r²SCAN+rVV10 gives ZnSbCl7 [P-1] a ρ_calc of 3.19 g/cm³, a formation energy with respect to competing phases of 3 meV atom⁻¹ and a cohesive energy E_c of 2.59 eV/atom.